Computed values

r2SCAN meta-GGA run on Ag2Zr3 in I4/mmm, #139 finished: E_form = -0.1 eV atom⁻¹
r2SCAN meta-GGA run on MgHf2Pd9 in P4/mmm finished: optical dielectric constant (real part, 633 nm) = 20, imaginary part of the dielectric function at 633 nm = 32
r2SCAN meta-GGA run on MgMoPd6 in P4/mmm finished: V/N = 15 Å³ per atom
r2SCAN+rVV10 shifted to the HSE06 gap run on C5H11Cl2N3 in P21, #4 finished: refractive index for 589 nm light polarised at an angle of 38° to the a-axis = 1.63, nb(589 nm) = 1.70, refractive index (589 nm, 36° from c) = 1.74
r2SCAN meta-GGA run on GaIr4Sc5 in P4/mmm, #123 finished: plasma frequency = 3.38 eV, RMS Fermi velocity = 5.18 ×10⁵ m/s, interconnect figure of merit ρλ = 24.4 ×10⁻¹⁶ Ω m², minimum plasma energy ħω_p = 3.18 eV, plasma frequency along the direction where it is highest = 3.77 eV, ρλ along the most favorable axis = 23.1 ×10⁻¹⁶ Ω m²
r2SCAN meta-GGA run on Pt5Pd2Ni in I4/mmm, #139 finished: Fermi-level DOS including spin-orbit effects = 1.09 per eV per atom
r2SCAN meta-GGA run on In4Pt in P4/mmm, #123 finished: average partial charge on platinum by Bader partitioning = -1.31 e, average partial charge on indium by Bader partitioning = 0.33 e
r2SCAN meta-GGA run on Sr2Au in Pnma finished: average partial charge on strontium by Bader partitioning = 1.18 e, average partial charge on gold by Bader partitioning = -2.36 e